Simulation summary

Formula & Case & Functional & Remark & Initial-state contribution to the mean oxygen 1s binding-energy shift from the same atoms in the absence of the defect [eV] \\
\hline
InGaZnO4 (amorphous) & 12 non-hydroxyl O atoms (those within 4 Å of the defect) at interstitial H (charge -1; as a hydroxyl; nearest metals Ga at 2.2 Å, Ga at 2.5 Å, Ga at 2.7 Å, Zn at 2.8 Å and In at 3.0 Å) & DFT (r2SCAN) & not checked against measurements; a learned potential made the glass; metals trap two of the electrons, and in HSE06 such forms are almost never as stable as charge +1; includes a lasting rearrangement of the glass; without the cell's charged background, about 0.2 eV higher per unit of positive charge & -0.40 \\